Computed values

Calculations on MgCdSi2As2P2 (space group C2, monoclinic) (superlattice period 1 + 1) with r²SCAN yield a mean distance from As to its 4 nearest neighbours of 2.482 Å and a mean distance from P to its 4 nearest neighbours of 2.419 Å. With PBEsol, we obtain for Cd4AsPCl2 (space group Pm, monoclinic) (superlattice period 2 + 2) a mean distance from As to its 4 nearest neighbours of 2.561 Å and a mean distance from P to its 4 nearest neighbours of 2.475 Å.